## Ge5Si3 (R3m), neutral Si vacancy (site 3 of 3), 32-atom cell, Si-rich
PET-OMAD-S (machine-learned potential) results
E_f: 2.23 eV

## L12 AlFe3, neutral vacancy on the Fe sublattice (V_{Fe}), Fe-rich limit, 32-atom supercell
SevenNet-l3i5 (machine-learned potential) results
E_f: 1.71 eV

## HfSiC2 (P3m1), neutral vacancy on the C sublattice (V_{C}) (site 2 of 6), 36-atom supercell, elemental reference states
DFT-PBE results
remark: doubtful: it includes the strain energy of another functional's geometry
E_f: 1.92 eV

## rutile tin dioxide (P42/mnm), neutral vacancy on the Sn sublattice (V_{Sn}), Sn-rich limit, 24-atom supercell
DFT-PBEsol results
E_f: 12.62 eV

## La3YO6 (Cm), neutral La vacancy (site 2 of 3), 30-atom cell, from the pure elements
MACE-MPA-0 (machine-learned potential) results
E_f: 10.88 eV

## ruthenium diboride (RuB2) (Pmmn), neutral vacancy on the B sublattice (V_{B}), Ru-rich limit, 24-atom supercell
DFT-PBEsol results
E_f: 0.80 eV

## AgCuAl (P3m1), neutral Ag antisite on the Al site (Ag_{Al}), 27-atom supercell, elemental reference states
PET-OMat-S (machine-learned potential) results
E_f: 0.17 eV

## tetragonal hafnium oxide, neutral native Hf interstitial (Hf_{i}), (001) biaxial strain ε = -3%, 24-atom cell, O-rich limit
SevenNet-0 (machine-learned potential) results
E_f: 16.54 eV

## ScZrGa2Ge2 (Amm2), neutral Sc-on-Ge antisite (next to 4 Ga, 2 Ge, 4 Sc and 2 Zr), 36-atom cell, from the pure elements
DFT (r2SCAN) results
E_f: 0.14 eV

## SnSi2Ge3 (P3m1), neutral Sn antisite on the Ge site (Sn_{Ge}) (site 2 of 6), 48-atom supercell, elemental reference states
DFT (r2SCAN) results
E_f: 0.22 eV

## ordered Mg0.5Cd0.5F2 (Cmmm), neutral vacancy on the Mg sublattice (V_{Mg}), +1.5% biaxial strain in the (010) plane ({110} in the parent tetragonal cell), 24-atom supercell, referenced to the pure elements
DFT-PBEsol results
E_f: 11.87 eV

## Mg2GaAl3O8 (C2/m), neutral interstitial H (H_{i}), 28-atom supercell, elemental reference states
SCAN results
remark: doubtful: it includes the strain energy of another functional's geometry
E_f: 3.37 eV

## chalcopyrite copper indium diselenide, neutral vacancy on the In sublattice (V_{In}), 32-atom supercell, elemental reference states
AM05 results
E_f: 2.43 eV

## ordered Ge0.25Si0.75O2 (Cmmm), neutral vacancy on the Si sublattice (V_{Si}) (site 2 of 2), 24-atom supercell, elemental reference states
rSCAN results
remark: doubtful: it includes the strain energy of another functional's geometry
E_f: 15.02 eV

## In4As3Sb (Cm), neutral In vacancy (site 5 of 6), 32-atom cell, from the pure elements
DFT-PBEsol results
E_f: 2.39 eV

## ordered In0.8Al0.2As (Cm), neutral vacancy on the As sublattice (V_{As}) (site 1 of 5), 30-atom supercell, elemental reference states
SevenNet-l3i5 (machine-learned potential) results
E_f: 1.88 eV

## MgZnO2 (P3m1), neutral Mg vacancy (site 3 of 3), 48-atom cell, from the pure elements
DFT (LDA) results
remark: doubtful: it includes the strain energy of another functional's geometry
E_f: 8.77 eV

## R8 germanium (R-3), neutral vacancy (V_{Ge}) (site 1 of 2), biaxially strained by +1% in the (0001) plane, supercell of 32 atoms, pure-element chemical potentials
DFT-PBE results
E_f: 1.29 eV

## Zr4CN3 (Pmmm), neutral N interstitial, 32-atom cell, from the pure elements
DFT (r2SCAN) results
E_f: 2.47 eV

## ordered Sn0.375Si0.125Ge0.5 (Cm), neutral Sn antisite on the Si site (Sn_{Si}), 32-atom supercell, elemental reference states
WC results
remark: doubtful: it includes the strain energy of another functional's geometry
E_f: 0.10 eV

## Cd6Se5Te (P3m1), neutral Te-on-Se antisite (site 5 of 5), 36-atom cell, from the pure elements
PBEsol+D3 results
remark: doubtful: it includes the strain energy of another functional's geometry
E_f: 0.41 eV

## tungsten diselenide (WSe2) (P63/mmc), neutral vacancy on the W sublattice (V_{W}), (0001) biaxial strain ε = -4.5%, 24-atom cell, Se-rich limit
rev-vdW-DF2 results
E_f: 2.78 eV

## K4SnTe4 (P-43m), neutral vacancy on the Sn sublattice (V_{Sn}), 36-atom supercell, elemental reference states
PET-OMat-S (machine-learned potential) results
E_f: 3.01 eV

## NbW2GeSi5 (Cm), neutral Ge antisite on the W site (Ge_{W}) (next to 2 Ge and 8 Si), 27-atom supercell, elemental reference states
DFT-PBE results
remark: doubtful: it includes the strain energy of another functional's geometry
E_f: 4.36 eV

## Nb3CN2 (Amm2), neutral native C interstitial (C_{i}), 30-atom supercell, elemental reference states
DFT (r2SCAN) results
E_f: 2.86 eV

## NaBiTi2O6 (R3), neutral Bi-on-Ti antisite (6-fold site), 40-atom cell, from the pure elements
DFT-PBEsol results
E_f: 7.64 eV

## indium oxide (In2O3) (R3m), neutral vacancy on the O sublattice (V_{O}) (site 3 of 3), O-rich limit, 35-atom supercell
DFT (r2SCAN) results
E_f: 3.91 eV

## La2FeAlO6 (R-3), neutral vacancy on the Fe sublattice (V_{Fe}), 40-atom supercell, elemental reference states
DFT-PBEsol results
remark: doubtful
E_f: 2.45 eV

## ordered W0.5Mo0.5Al5 (P312), neutral vacancy on the Al sublattice (V_{Al}) (site 3 of 5), 36-atom supercell, elemental reference states
DFT-PBEsol results
remark: doubtful: it includes the strain energy of another functional's geometry
E_f: 2.10 eV

## gallium nitride (GaN), neutral vacancy on the Ga sublattice (V_{Ga}), N-rich limit, 36-atom supercell
MACE-MPA-0 (machine-learned potential) results
E_f: 4.85 eV

## ordered Ga1.5Al0.5O3 (R3), neutral Al antisite on the Ga site (Al_{Ga}) (site 3 of 3), 40-atom supercell, elemental reference states
PET-MAD-S 1.6 (machine-learned potential) results
E_f: -2.97 eV

## Ba2CaWO6 (I4/m), neutral Ba vacancy, 30-atom cell, from the pure elements
DFT-PBE results
remark: doubtful: it includes the strain energy of another functional's geometry
E_f: 8.79 eV